Task: estimate the r²SCAN result for a substitutional N impurity at the O site in HfZrO₄ (space group Pc, #7) (O position, neighbour shell 2 Hf + 2 Zr averaging 2.19 Å, spin moment 0 μB at q = +5, 1 μB at q = +4, metastable at q = +5) (remark: it has rearranged away from the named sites; one charge is never the lowest (negative U); an unsure charge correction; one charge would lose its carrier to a band; a lower structure may be missing; such energies were too low in their lab check).
Answer: photon energy of vertical emission on electron capture at charge +5, if radiative 3.67 eV

Q: What does r²SCAN give for Si on Al's site next to a vacancy of Al in wurtzite AlN (space group P63mc) (net spin 1 μB at charge -1 and 0 μB at charge -2, in a metastable form at charge -1) (remark: such energies were too low in their lab check)?
A: The photon energy of vertical emission on electron capture at charge -1, if radiative is 2.30 eV, the vertical photoionisation energy for electron release from charge state -2 is 3.50 eV, the vertical PL energy, valence band hole captured by the defect at q = -2 is 1.40 eV and the vertical absorption energy for exciting a valence band electron to the defect at charge -1 is 2.61 eV.

Q: What does r²SCAN give for a substitutional Mg impurity at the Si site complexed with a substitutional B impurity at the C site in 4H-SiC (Si_h–C_k site pair, total magnetization 1 μ_B (q = 0) and 0 μ_B (q = -1)) (remark: one charge is never the lowest (negative U); such energies were too low in their lab check)?
A: The photon energy of vertical emission on electron capture at charge 0, if radiative is 1.95 eV, the vertical photoionisation energy for electron release from charge state -1 is 2.38 eV, the vertical PL energy, valence band hole captured by the defect at q = -1 is 0.23 eV and the vertical absorption energy for exciting a valence band electron to the defect at charge 0 is 0.66 eV.

Q: What does DD-r²SCAN give for Si on Hf's site next to a vacancy of O in monoclinic HfO2 (space group P21/c) (on the O site with 3 Hf neighbours at a mean 2.08 Å, net spin 0 μB at charge +2 and 1 μB at charge +1) (remark: one charge is never the lowest (negative U); such values missed their lab check)?
A: The photon energy of vertical emission on electron capture at charge +2, if radiative is 0.52 eV and the vertical photoionisation energy for electron release from charge state +1 is 3.37 eV.

Task: estimate the HSE result for the Ni interstitial complexed with a N substitutional in Si (spin magnetic moments of 0 and 1 μB in charge states +1 and 0, respectively, metastable in charge state 0) (remark: a lower electronic state was found; such energies were too low in their lab check).
Answer: photon energy of vertical emission on electron capture at charge +1, if radiative 0.50 eV, vertical photoionisation energy for electron release from charge state 0 1.09 eV, vertical PL energy, valence band hole captured by the defect at q = 0 0.05 eV and vertical absorption energy for exciting a valence band electron to the defect at charge +1 0.64 eV

Q: What does HSE give for a substitutional P impurity at the O site in β-Ga₂O₃ (4-coordinate O site, mean O–Ga bond length 2.01 Å, spin-only moments 0 μB (charge +5) and 1 μB (charge +4)) (remark: it has rearranged away from the named sites; the same atoms are lower as another defect; one charge is never the lowest (negative U); an unsure charge correction; the host also self-traps holes; such energies were too low in their lab check)?
A: The vertical PL energy, valence band hole captured by the defect at q = +4 is 0.54 eV.

Q: What does HISS give for a substitutional Zn impurity at the Zr site in m-ZrO₂ (total magnetic moment 1 μB for q = -1 and 0 μB for q = -2) (remark: one charge is never the lowest (negative U); the host also self-traps holes; such values missed their lab check)?
A: The vertical PL energy, valence band hole captured by the defect at q = -2 is 0.24 eV and the vertical absorption energy for exciting a valence band electron to the defect at charge -1 is 3.21 eV.

Q: What does HSE give for interstitial O complexed with a substitutional Zr impurity at the Si site in α-quartz SiO₂ (total magnetic moment 1 μB for q = +1 and 0 μB for q = 0) (remark: it has rearranged away from the named sites; such energies were too low in their lab check)?
A: The photon energy of vertical emission on electron capture at charge +1, if radiative is 3.26 eV and the vertical absorption energy for exciting a valence band electron to the defect at charge +1 is 4.56 eV.

Task: estimate the HISS result for interstitial N in alpha-Al2O3 (space group R-3c) (net spin 2 μB at charge +1 and 1 μB at charge 0) (remark: the same atoms are lower as another defect; such values missed their lab check).
Answer: photon energy of vertical emission on electron capture at charge +1, if radiative 4.10 eV, vertical photoionisation energy for electron release from charge state 0 8.17 eV, vertical PL energy, valence band hole captured by the defect at q = 0 1.28 eV and vertical absorption energy for exciting a valence band electron to the defect at charge +1 5.35 eV

Task: estimate the DD-r²SCAN result for a N monovacancy complexed with a substitutional P impurity at the Si site in β-Si₃N₄ (3-coordinate N site, mean N–Si bond length 1.74 Å, spin-only moments 1 μB (charge -1) and 0 μB (charge -2)) (remark: one charge is never the lowest (negative U); such values missed their lab check).
Answer: photon energy of vertical emission on electron capture at charge -1, if radiative 0.64 eV, vertical photoionisation energy for electron release from charge state -2 3.54 eV, vertical PL energy, valence band hole captured by the defect at q = -2 3.41 eV and vertical absorption energy for exciting a valence band electron to the defect at charge -1 6.31 eV

Task: estimate the DD-r²SCAN result for an O substitutional in cubic diamond (C) (total magnetic moment 0 μB for q = +2 and 1 μB for q = +1) (remark: such values missed their lab check).
Answer: photon energy of vertical emission on electron capture at charge +2, if radiative 4.33 eV and vertical absorption energy for exciting a valence band electron to the defect at charge +2 1.26 eV

Q: What does DD-r²SCAN give for N on O's site in anatase TiO2 (space group I41/amd) (net spin 2 μB at charge +3 and 1 μB at charge +2, in a metastable form at charge +2) (remark: one charge is never the lowest (negative U); the host also self-traps holes; such values missed their lab check)?
A: The vertical PL energy, valence band hole captured by the defect at q = +2 is 0.88 eV and the vertical absorption energy for exciting a valence band electron to the defect at charge +3 is 3.75 eV.